First-principles data

β-Si3N4(0001) with 6.0 NH2 and 6.0 NH per nm², band of the Si-N stretch of NH2 bonded to Si (mixed with the motion of the slab's own bonds; one mode per cell) at the reacting site before the step N-H* + Si(nPr)Cl3 → N-Si(nPr)Cl2* + HCl, 1.5 nm² cell
functional: PBEsol
bond length averaged over the stretching bonds: 1.732 Å

Si(100)-(2×1), with one OH and one H on each dimer, and every OH on the same side of the row, band of the antisymmetric C-H stretch of CH3 bonded to Si (6 modes per cell) at the reacting site after the step O-H* + SiMe3(NMe2) → O-SiMe3* + HNMe2, 1.2 nm² cell
functional: PBEsol
remark: the product may have lower forms
bond length averaged over the stretching bonds: 1.104 Å

α-cristobalite SiO₂(101) surface with 4.9 single silanol groups per nm², band of the O-H stretch of hydrogen-bonded OH bonded to Si (the higher in wavenumber of 2 such; one mode per cell) at the reacting site after the step O-H* + HfCp(NMe2)3 → O-Hf(C5H5)(NMe2)2* + HNMe2, in-plane cell area of 1.6 nm²
functional: r2SCAN+rVV10
remark: the product may have lower forms
bond length averaged over the stretching bonds: 0.976 Å
bond-projected interatomic force constant in Cartesian coordinates: 43.5 eV/Å²
hydrogen-bonded H···O separation: 2.04 Å